* α-quartz silicon(IV) oxide in P3221, trigonal, complex formed by an O self-interstitial and a Ge dopant on a Si site, charge 0, atom: Ge with 4 O at 1.73 to 1.77 Å, part of the defect: r2SCAN ΔSCF (remark: such values missed their lab check) Ge 2p core-level shift with respect to Ge_Si in the 0 charge state -0.05 eV, initial-state contribution to the Ge 2p core-level shift relative to substitutional Ge on the Si site in charge state 0 0.05 eV, core-hole screening contribution to the Ge 2p binding-energy shift with respect to substitutional Ge_Si with charge 0 -0.10 eV
* reconstructed fluorinated β-Ga2O3(010) with terminal and bridging F after adsorption of 4.4 HF/nm², 1.37 nm² surface cell: rev-vdW-DF2//r2SCAN+rVV10 (remark: a rebuilt layer, which a real surface needn't reach) modification-induced vacuum level shift, measured against the potential deep inside the slab -1.27 eV
* gas-phase ion-pair formation e⁻ + Hdmae → NMe2⁻ + CH2CH2OH⁺ (rearranged) + e⁻, parent molecule: 2-dimethylaminoethanol: B2GP-PLYP-D3(BJ)//ωB97X-D3(BJ) (remark: not checked against measurements) Eth (thermochemical, 0 K) 9.22 eV
* wurtzite GaN in P63mc, vacancy of Ga next to interstitial H, charge 0, spin 1, about Cs symmetry, nucleus: N with 3 Ga at 1.88 to 1.89 Å, 3.41 Å from the atom with the most spin: HSE06 ¹⁴N principal hyperfine coupling constant (smallest in magnitude) 5.44 MHz, ¹⁴N principal hyperfine coupling constant (middle by magnitude) 5.96 MHz, principal ¹⁴N hyperfine coupling constant of largest magnitude 14.3 MHz, core spin-polarisation contribution to the ¹⁴N Fermi contact term -3.05 MHz
* the reaction Mo(acac)3* + O* → Mo(acac)2* + CH3C(O)2CHC(CH3)O* on Mo(110), acac: acetylacetonate: harmonic transition-state theory on rev-vdW-DF2 (remark: this method missed its lab check on barriers; a much lower path may exist; only an estimate, as no saddle converged) lg(kf/s⁻¹) at 200 °C, site-normalised, unit coverages -8.2, lg(kf/s⁻¹) at 300 °C, site-normalised, unit coverages -4.4, lg(kf/s⁻¹) at 400 °C, site-normalised, unit coverages -1.7, 300 °C reverse rate constant per site at unit coverages, log10(k/s⁻¹) -2.1
* aluminium in Fm-3m, cubic, lattice vacancy: r2SCAN + dilute-defect thermodynamics with r2SCAN vibrations (remark: this method missed its lab check on diffusion in compounds, but not in pure metals) log10 of the equilibrium defect site fraction at 400 °C (per lattice site) -4.9
* iridium in Fm-3m, cubic, P_Ir at the unstable stacking fault along the 1/6[11-2] slip path on (111): PBEsol on r2SCAN geometries (remark: not checked against measurements; a lower structure may be missing) ΔE_seg (site adjacent to the fault plane, nearest position, negative = segregation favored) -0.448 eV
* amorphous InGaZnO4, O atom (bonded to 1 In and 2 Zn; 3.45 Å from the defect) at an O vacancy (charge +2; the missing O was bonded to 1 In and 3 Zn; nearest metals Zn at 2.0 Å, Zn at 2.1 Å, In at 2.3 Å, Zn at 2.6 Å and In at 3.2 Å): r2SCAN (remark: such values missed their lab check; a learned potential made the glass) ¹⁷O quadrupolar coupling constant C_Q -0.90 MHz, EFG tensor asymmetry 0.41
* Ge-doped monoclinic Hf0.5Zr0.5O2 (P21/c) with 6.25% of cation sites doped and uncompensated O vacancies on 1.56% of O sites, fully relaxed Hf15Zr15Ge2O63 supercell, one special quasi-random structure: r2SCAN+rVV10 monoclinic angle 98.9 degrees, unit-cell volume per cation site 34.60 Å³
* CCCHCCF2 adsorbed on Al-terminated theta-CuAl2(001): rev-vdW-DF2 minimum bond length from adsorbed-species carbon to surface aluminum 1.97 Å, minimum bond length from adsorbed-species carbon to surface copper 2.09 Å, r_max(C–C), adsorbate-internal bonds 1.50 Å, d_C–H of the adsorbed species 1.10 Å, maximum C–F bond distance in the adsorbate 1.41 Å
* reaction CF3CH2CH3(g) → CF3CH2(g) + CH3(g), parent molecule: 1,1,1-trifluoropropane: CCSD(T)//ωB97X-D3(BJ) (remark: not checked against measurements) D_0 3.97 eV
* SiO2 on relaxed Si0.25Ge0.75(001), Si atom (bonded to 2 O at 1.62 to 1.64 Å and 2 Si at 2.34 to 2.37 Å; 0.2 Å into the amorphous SiO2 from the interface) in a stack: PBEsol ΔSCF on HSE06 geometries (remark: atoms' shifts narrowly missed their lab check; one small model of the interface; the alloy is an ordered stand-in; the frozen core made Si's shifts 12% too large in test molecules; includes this model's interface dipole) Si 2p core-level shift with respect to the mean binding energy in the Si0.25Ge0.75 interior 1.32 eV, Si 2p core-level shift in the initial-state approximation, referenced to the mean line inside the Si0.25Ge0.75 0.45 eV, core-hole screening contribution to the Si 2p shift with respect to the average line in the interior of the Si0.25Ge0.75 0.87 eV
* gaseous GaMe3, name: trimethylgallium (TMGa): PBE0-D3(BJ)//ωB97X-D3(BJ) (remark: not checked against measurements) adiabatic ionisation potential (AIP) 8.44 eV
* amorphous HfO2 with 6.7 OH/nm², reaction O-[C3H9Si]* + Hf(NMe2)4 → O-Hf(NMe2)3* + [C3H9Si]NMe2 (Hf(NMe2)4 = tetrakis(dimethylamido)hafnium) at a full inhibitor layer of chlorotrimethylsilane (bound by SiMe3Cl + H* → SiC3H9* + HCl; 2.5 per nm²), 1.19 nm² supercell: r2SCAN+rVV10 (remark: not checked against measurements; one patch of a glass that a learned potential made; other bonds change too) reaction energy to the adsorbed products, relative to the separated reactants -0.34 eV, overall reaction energy, separated reactants to separated products -0.14 eV
* 180° (010) wall between ferroelectric domains of Pca21 orthorhombic ZrO2, with the tetragonal pattern reversed and the polar layers shifted by half a cell, at -3% biaxial strain across the polar axis: r2SCAN+rVV10 (remark: not checked against measurements) polarization jump across the domain wall, O kept within its cation tetrahedron 128.5 μC/cm², dilatation normal to the domain wall 6 pm
* gaseous pyrazole: ωB97M-V without VV10//ωB97X-D3(BJ) μ_tot 2.29 D, mean static electronic polarisability 7.21 Å³
* thermal ALD of TiSi2 on Si-terminated C54-TiSi2(111) from Ti(N(CH3)2)3Cp, then SiH4, then H2, doses: 10 Pa for 2 s then 100 Pa for 10 s then 100 Pa for 10 s, with 5 s purges: a mean-field microkinetic model on RPBE//rev-vdW-DF2 (worse than guessing on published processes) (remark: this model missed its lab check; the model has no sink for the precursor's carbon, so any that stays limits growth; saturation is unsure, as dense layers rebuild the surface; no growth of TiSi2; that may be false, as this functional puts deposition too far uphill) net Si GPC at 400 °C 0.00 atoms/nm², net Ti GPC at 400 °C 0.00 atoms/nm²
* AlCl3 + (CH3)2NNH2 → Al(CH3N(CH3)NH)Cl2 + HCl (protonolysis, gas phase): collision-limit rate theory on ωB97M-V//ωB97X-D3(BJ) (remark: this method missed its lab check on rates; no saddle was found, and the real rate may be far lower; the pair may be trapped as a complex) log10 rate constant (upper bound, cm3 molecule-1 s-1, 100 °C, high-P limit) -14.5, log10 rate constant (upper bound, cm3 molecule-1 s-1, 200 °C, high-P limit) -13.6, log10 rate constant (upper bound, cm3 molecule-1 s-1, 300 °C, high-P limit) -13.0, log10 rate constant (upper bound, cm3 molecule-1 s-1, 400 °C, high-P limit) -12.6
* the gas-phase dissociative ionization e⁻ + Mg(OH)(OMe) → Mg(OH) + OCH3⁺ (rearranged) + 2 e⁻: PBE0-D3(BJ)//ωB97X-D3(BJ) (remark: not checked against measurements) Eth (thermochemical, 0 K) 11.12 eV
* Al(CH3)2Br adsorbed on the Al/Sc-terminated Al3Sc(111) surface: RPBE//rev-vdW-DF2 (remark: the same calculation in rev-vdW-DF2 missed its lab check on binding energies; some starts fell apart, so it may be short-lived) harmonic-oscillator adsorption free energy at 10 Pa, 200 °C 0.74 eV, harmonic-oscillator adsorption free energy at 10 Pa, 300 °C 1.01 eV, harmonic-oscillator adsorption free energy at 10 Pa, 400 °C 1.28 eV
* vapor-phase elimination of atomic I from CHFI to give CHF: PBE0-D3(BJ)//ωB97X-D3(BJ) (remark: not checked against measurements) D_0 2.46 eV
* Ca/Mo-codoped ZrO2 in the antipolar Pbca phase, 3.12 cation% Ca and 3.12 cation% Mo, fully relaxed Zr30CaMoO64 supercell, one special quasi-random structure: r2SCAN+rVV10 ECN(O) 3.4, average bond distance of O to its bonded neighbors 2.138 Å
* H_i near the Si3N4/Al0.25Ga0.75N interface, both polar faces of Al0.25Ga0.75N, 3.6 Å into the Al0.25Ga0.75N from interface 1, the metal face, (0001), of Al0.25Ga0.75N against Si3N4, bonded to 1 N at charge +1, bonded to 1 Al + 2 Ga at charge -1, Fermi level at the VBM of Al0.25Ga0.75N, against H2 molecules: HISS (remark: one site in one model; not checked against measurements) defect formation energy in charge state +1 -1.41 eV
* gas-phase dissociative electron attachment e⁻ + WO2(OiPr)2 → WO2(OiPr)⁻ + OiPr: PBE0-D3(BJ)//ωB97X-D3(BJ) (remark: not checked against measurements) Eth (thermochemical, 0 K) 2.77 eV